Calculated properties

r2SCAN predicts that LiLu2NbO6 in Pmn21, No. 31 has an atomic volume of 12.8 Å³/atom.
r2SCAN predicts that Ti2FeIr in Fm-3m, No. 225 has an E_f of -0.67 eV atom⁻¹.
r2SCAN predicts that SrAuF in P4/nmm, No. 129 has a density of 8.09 g/cc, an energy relative to the most stable decomposition products of 91 meV/atom and an atomisation energy per atom of 4.46 eV atom⁻¹.
r2SCAN predicts that CaPt4Bi in F-43m has an E_f of -0.56 eV atom⁻¹.
r2SCAN predicts that distrontium rhodate in Cmce, No. 64 has a magnetization M of 0.14 Bohr magnetons per atom.
r²SCAN+U+rVV10 gives CsCoO2 in I-42d an atomic volume of 17.5 Å³/atom.
PBEsol gives ThPt5Sn in R-3, No. 148 a magnetization M of 0.00 Bohr magnetons per atom.
r2SCAN predicts that Sc3Nb2Si4 in P21/c has an E_f of -0.82 eV atom⁻¹.
r²SCAN+rVV10 predicts that ZnBe2MoN4 in Pc, No. 7 has a density of 5.01 g/cc and an atomisation energy per atom of 5.08 eV atom⁻¹.
r²SCAN+U predicts that SrCr2O4 in P21/m, No. 11 has an E_f of -2.66 eV atom⁻¹.
PBE predicts that MgAuGa in P63/mmc, No. 194 has a G-modulus of 21 GPa and an elastic modulus of 57 GPa.
r2SCAN gives BaNi3As3 in Pm-3 a magnetization M of 0.00 Bohr magnetons per atom.
r²SCAN+U predicts that Sr2NiPoO6 in Fm-3m, No. 225 has a maximum on-site magnetic moment of 1.61 Bohr magnetons, a saturation magnetic polarisation J_s of 0.00 T and an energy of the lowest non-ferromagnetic order relative to the ferromagnetic state of -100 meV per magnetic atom.
r²SCAN+rVV10 gives Cs4Fe2O5 in C2, No. 5 an atomic volume of 21.7 Å³/atom.
r2SCAN predicts that Cs2PbSnF6 in Fm-3m has an incompressibility of 47 GPa.
r2SCAN predicts that GdNb3Mo2H4 in P4/mmm has a G-modulus of 63 GPa and an elastic modulus of 170 GPa.
r2SCAN gives Cs3Na2In3Br12 in P-4m2, No. 115 an atomic volume of 34.4 Å³/atom.
r²SCAN+rVV10 predicts that TlC4F in P1 has a density of 5.38 g/cc, an energy relative to the most stable decomposition products of 42 meV/atom, an atomisation energy per atom of 6.27 eV atom⁻¹ and a density of states at the Fermi energy of 0.00 per eV per atom.
PBE gives Dy2PdHg in Fm-3m, No. 225 an atomic volume of 23.6 Å³/atom.
r²SCAN+rVV10 predicts that ThPaBi in I4/mmm, No. 139 has a calculated bandgap of 0.00 eV.
PBE gives cesium hexachloroniobate(V) in R-3, No. 148 a density of 2.70 g/cc, an energy relative to the most stable decomposition products of 6 meV/atom and an atomisation energy per atom of 3.60 eV atom⁻¹.
r2SCAN gives NiTl7OF in P-3m1, No. 164 an atomic volume of 24.2 Å³/atom.
AFQMC on cohesion (with the RPA's size correction) gives BeBCN3 in P1 an AFQMC cohesive energy of 6.09 eV atom⁻¹ and a correlation share of E_coh of 32 %.
PBE predicts that ScVB4 in Cmmm, No. 65 has a density of 4.18 g/cc, an energy relative to the most stable decomposition products of 47 meV/atom, an atomisation energy per atom of 6.50 eV atom⁻¹ and a density of states at the Fermi energy of 0.14 per eV per atom.
PBE gives VIr8 in I4/mmm, No. 139 an incompressibility of 335 GPa.
r2SCAN predicts that WReO5(OH) in Pm has a magnetization M of 0.00 Bohr magnetons per atom.
r2SCAN predicts that KPd2SiTe4 in I-42m, No. 121 has a density of 5.76 g/cc, an energy relative to the most stable decomposition products of 200 meV/atom, an atomisation energy per atom of 3.21 eV atom⁻¹ and a density of states at the Fermi energy of 0.74 per eV per atom.
r2SCAN predicts that CsMn2As2 in I4/mmm has an atomic volume of 26.6 Å³/atom.
r²SCAN+U gives Ca4Fe2O7 in C2/m, No. 12 a magnetization M of 0.00 Bohr magnetons per atom.
r2SCAN predicts that RbPdF4 in P4/mmm, No. 123 (bands: r2scan) has a frontier d-electron bandwidth W of 5.18 eV, a t_max (frontier d bands) of 0.668 eV and a frontier d-level spread of 2.95 eV.
HSE06 gives Tl4HgSeS2 in Cc, No. 9 a calculated smallest direct band-gap energy E_g,dir of 1.13 eV.
HSE06 gives Li2BaW2O8 in P321 a calculated smallest direct band-gap energy E_g,dir of 6.79 eV.